Computed values

rev-vdW-DF2//r²SCAN+rVV10 predicts that the reaction Ge-H* + MoO2Cl2 → Ge-(MoO2Cl2·H)* on Ge(100)-(2×1) with two H per dimer, one on each dimer atom (1.28 nm² supercell) (remark: r2SCAN+rVV10 missed its lab check on barriers) has an activation barrier from the adsorbed state of 0.71 eV and a transition-state level, with the zero of energy at the separated reactants of 0.33 eV.
optB88-vdW//r²SCAN+rVV10 predicts that the reaction O-H* + Mo(cht)(CO)3 → O-Mo(CO)3(cht·H)* (Mo(cht)(CO)3 = tricarbonyl(cycloheptatriene)molybdenum) on OH-covered wurtzite CoO(0001) (5.7 bridging OH/nm²) as a model for the native oxide on Co (1.40 nm² supercell) (remark: r2SCAN+rVV10 missed its lab check on barriers; includes a rearrangement of the surface; the adsorbed molecule has a nearly broken bond; this method nearly closes the oxide's gap) has an activation barrier from the adsorbed state of 1.29 eV.